DFT results

1. GeBi$_4$Te$_7$ in P$\bar{3}$m1, #164, molybdenum atom occupying a germanium lattice site (Mo$_{\mathrm{Ge}}$), 1-in-4 replacement: PET-OMat-S (machine-learned potential) (remark: doubtful: it includes the strain energy of another functional's geometry) substitution energy 1.18 eV
2. Ga$_4$BAs$_3$Sb$_2$ in R3m, #160: r2SCAN volume 23.0 Å³ per atom
3. Ba3YSb2O9 in P-3m1, neutral Y-on-Ba antisite (site 1 of 2), 30-atom cell: r2SCAN (remark: doubtful: the cell's symmetry or starting geometry may have kept it from a lower structure) mean outward shift of the defect site's first shell of neighbours -0.139 Å, largest shift of a host atom 0.283 Å
4. La2AuGe in P4/mmm, (110) surface, 5.1 Å film: HSE06 computed band gap 0.00 eV
5. Zr$_4$NbC$_5$ in I4/mmm, #139: r2SCAN density of states within about 0.4 eV of the Fermi level 0.205 states/eV per atom
6. Ta$_3$Mo$_5$ in P4/mmm, #123, neutral vacant molybdenum site (Va$_{\mathrm{Mo}}$) (next to 2 Mo and 6 Ta), 32-site supercell, μ_Ta at the Ta-rich limit: HSE06 (remark: doubtful: it includes the strain energy of another functional's geometry) defect formation energy 3.80 eV
7. Pd$_2$F$_5$ in P$\bar{1}$, #2, oxygen atom occupying a fluorine lattice site (O$_{\mathrm{F}}$) (site 2 of 3), 1-in-20 replacement: HSE06 (remark: doubtful: it includes the strain energy of another functional's geometry) substitution energy 1.67 eV
8. niggliite (PtSn), arsenic atom occupying a tin lattice site (As$_{\mathrm{Sn}}$), 1-in-24 replacement: LDA density of states within about 0.4 eV of the Fermi level 0.351 states/eV per atom